Simulation summary

## Zr6CoAs2 (space group P-62m), (10-10) surface, ending in Zr over As
r2SCAN results
surface energy: 1.6 J/m2